Computed values

[PET-OMat-S (machine-learned potential)] AlFe6Ta [P4/mmm]: formation energy from the elements = -0.11 eV atom⁻¹
[DFT (r2SCAN)] Cr2FeO6Sn [R3]: formation energy from the elements = -1.98 eV atom⁻¹
[r2SCAN+rVV10] Ir7Ag [Fm-3m]: formation energy from the elements = 0.24 eV atom⁻¹
[SOGGA] CuLa2OP2 [C2/m] (remark: doubtful: it includes the strain energy of another functional's geometry): formation energy from the elements = -1.75 eV atom⁻¹
[hybrid DFT (HSE06)] AgNi2VS4 [P-42m] (remark: doubtful: it includes the strain energy of another functional's geometry): formation energy from the elements = -0.70 eV atom⁻¹
[DFT-PBEsol] Cd5Lu4Sc [P4/mmm]: formation energy from the elements = -0.31 eV atom⁻¹
[DFT (r2SCAN)] MnFePd2Ni4 [Pmm2]: formation energy from the elements = -0.17 eV atom⁻¹
[DFT (r2SCAN)] Co2Sn3 [P-3m1]: formation energy from the elements = 0.15 eV atom⁻¹
[DFT (r2SCAN)] Cu2IrNi [C2/m]: formation energy from the elements = 0.06 eV atom⁻¹
[PET-OMat-S (machine-learned potential)] FePd3Pt4 [P4/mmm]: formation energy from the elements = -0.12 eV atom⁻¹
[PET-MAD-S 1.6 (machine-learned potential)] BaSb [P-6m2]: formation energy from the elements = -1.22 eV atom⁻¹
[WC] Au6Rb2SiSn [R3m] (remark: doubtful: it includes the strain energy of another functional's geometry): formation energy from the elements = -0.19 eV atom⁻¹
[rev-vdW-DF2] Al2AsB2N3 [Imm2]: formation energy from the elements = -0.48 eV atom⁻¹
[hybrid DFT (HSE06)] Ag4Co2NbTa [P-4m2] (remark: doubtful: it includes the strain energy of another functional's geometry): formation energy from the elements = 0.63 eV atom⁻¹
[DFT-PBEsol] Al2Ca2MgTl4 [P-1], P-1-ordered, unlike-pair fraction 33%: formation energy from the elements = -0.16 eV atom⁻¹
[r2SCAN+rVV10] Hf2S8SnTa [P3m1]: formation energy from the elements = -1.38 eV atom⁻¹
[DFT-PBEsol] K4LiCuAsP [Cm]: formation energy from the elements = -0.38 eV atom⁻¹
[DFT (r2SCAN)] Co4Ni3 [I4/mmm] (remark: doubtful: it includes the strain energy of another functional's geometry): formation energy from the elements = 0.08 eV atom⁻¹
[DFT (r2SCAN)] LiLuF4 [I41/a]: formation energy from the elements = -4.04 eV atom⁻¹
[DFT (LDA)] Al10Cu2NbTaTi2 [I4/mmm] (remark: doubtful: it includes the strain energy of another functional's geometry): formation energy from the elements = -0.25 eV atom⁻¹
[PET-OMAD-S (machine-learned potential)] InPd4Sc2Zn [R-3m]: formation energy from the elements = -0.82 eV atom⁻¹
[hybrid DFT (HSE06)] Ir6MnMo [P-6m2] (remark: not the ground state): formation energy from the elements = -0.28 eV atom⁻¹
[BLYP] Hg3Se5Sn3Te [P4mm] (remark: doubtful: it includes the strain energy of another functional's geometry): formation energy from the elements = -0.34 eV atom⁻¹
[DFT-PBEsol] Ge2Ni2Y [P4/nmm]: formation energy from the elements = -0.76 eV atom⁻¹